First-principles data

Task: estimate the r2SCAN ΔSCF on r2SCAN+rVV10 geometries result for a surface Al atom (bonded to 3 N and F; 1.8 Å below the adsorbate-free surface's top heavy atom) beside intact adsorbed acetic acid on AlN(0001), with three F for every four top Al atoms (coverage 1.00 per nm²) (remark: its lab check passed, but had no case like this; the slab has an unscreened polarization field; the slab's own field lowers the top's lines by roughly 0.55 eV against the substrate's; a bond of the surface opens).
Answer: ΔE<sub>B</sub>(Al 2p3/2) relative to the substrate line 0.89 eV and initial-state contribution to the Al 2p3/2 core-level shift relative to the substrate peak 0.60 eV

Task: estimate the HSE06 ΔSCF result for a Si atom (bonded to 3 O at 1.63 to 1.65 Å and 1 B at 2.02 Å; bonded to the added B; 0.3 Å into the Si from the interface) at a Si dangling bond (backed by three Si, a model of the Pb1 centre) with B in place of the Si (charge -1; spin moment 1 μB; 1.0 Å into the Si from the interface) in a stack of SiO2 on Si(001) (remark: atoms' shifts narrowly missed their lab check; one small model of the interface; the mean of any spin-split line; the frozen core made Si's shifts 12% too large in test molecules).
Answer: Si 2p core-level shift relative to the mean binding energy inside defect-free Si 1.34 eV

Q: What does r2SCAN+rVV10 give for the reaction Si-O + HBr → Si-Br + H-O of one molecule with one Si-O bond in a-HfSiO<sub>4</sub> (reacted configuration for one typical 1.6 Å bond, starting first shell of attacked Si: 4 O, of departing O: 2 Si, starting angle at O 131°) (remark: a learned potential made the glass; the molecule splits at another bond first; the attacked bond doesn't fully break)?
A: The net charge on the attacked Si by Bader partitioning is 3.13 e, the Bader charge on the leaving O atom is -1.49 e, the Bader charge on the Br atom of the molecule is -0.67 e and the QTAIM charge of the transferred H atom is 0.66 e.

Q: What does r2SCAN with semicore states give for an O atom (bonded to 4 In at 2.10 to 2.45 Å) in amorphous In<sub>2</sub>O<sub>3</sub> (non-defective cell, melt-quench realization 5) (remark: such values missed their lab check; a learned potential made the glass)?
A: The ¹⁷O NMR quadrupolar coupling parameter C_Q is -3.54 MHz.